[QSGW with the vertex] cubic Na3SbSe4 (No. 217): band gap by QSGW with the vertex = 2.70 eV, least direct gap by QSGW with the vertex = 2.70 eV